Simulation summary

compound, space group, theory, Ti–N nearest-neighbor distance [Å], Nb–N nearest-neighbor distance [Å], Ti–Ge nearest-neighbor distance [Å]
Nb2Ti4Ge3N3, C2/c, r2SCAN, 2.06, 2.16, 2.70